DFT results

compound	system	functional	remark	result
C substituting for O near the a-HfO2/a-InGa3Zn2O8 interface	d_int = 6.8 Å (in a-InGa3Zn2O8, from interface #2)	HISS	one site in one model; a metastable level in HSE06; the glass itself may hold the carrier; the same calculation in HSE06 missed its lab check	trap energy ET − EV for the 0/-1 transition, with respect to the a-InGa3Zn2O8 valence band 3.26 eV
V_O + S near the interface of a-Al2O3 on a-InGa3Zn2O8	d_int = 0.7 Å (in a-Al2O3, from interface #1)	r2SCAN	one site in one model; a metastable level in HSE06; the passivant doesn't stay bonded at the defect; includes a wider rearrangement of the stack; an unsure charge correction; its depth differs with its charge; the same calculation in HSE06 missed its lab check	trap energy ET − EV for the +5/+4 transition, with respect to the a-InGa3Zn2O8 valence band 0.55 eV